Calculated properties

Q: What does DFT (r2SCAN) give for GdRu₃Si₂ (P6/mmm, hexagonal)?
A: The total magnetic moment per atom is 1.0 Bohr magnetons per atom.